Simulation summary

According to r2SCAN on HSE06 geometries, a Si_{C}-V_{C} pair in cubic diamond (C) (q = 0, S = 1, approximate D_3d symmetry) has an integrated spin density summed over all C sites of 1.98 electrons and an integrated spin density summed over all Si sites of 0.02 electrons.
According to HSE06 hybrid DFT, Se_{O} in bixbyite In2O3 in Ia-3 (net magnetization 0 μB (q = +6), 1 μB (q = +5)) (remark: it has rearranged away from the named sites; one charge is never the lowest (negative U); an unsure charge correction; one vibration describes it poorly; from an extrapolated curve; such values missed their lab check) has a Huang-Rhys parameter for charge state +5, from the relaxed geometry of charge state +6 of 62.
According to r2SCAN ΔSCF on r2SCAN+rVV10 geometries, a C atom (bonded to 3 H and C; one of 3 alike) of intact adsorbed (3-aminopropyl)triethoxysilane on am-Al2O3 with a surface OH concentration of 7.2 per nm² (adsorbed at a surface density of 0.45 × 10¹⁴ per cm²) (remark: not checked against measurements; one small patch, and a learned potential made the glass; the surface is metastable, as it has a lower form) has a core-level C 1s binding-energy shift (relative to C bonded to 3 H and C in gaseous APTES) of 0.02 eV, an initial-state part of the C 1s shift (relative to C bonded to 3 H and C in gaseous APTES) of 0.66 eV and a final-state (screening) part of the C 1s shift (relative to C bonded to 3 H and C in gaseous APTES) of -0.64 eV.
According to HSE06+D3(BJ), S on O's site near the interface of amorphous Al2O3 on monolayer MoS2 (3.6 Å into the amorphous Al2O3 from interface 1, at a site bonded to 3 Al, Fermi level at the VBM of monolayer MoS2, against orthorhombic S8 and O2 molecules) (remark: one site in one model; not converged with the cell's size; not checked against measurements) has an E^f (q = +1) of 3.34 eV.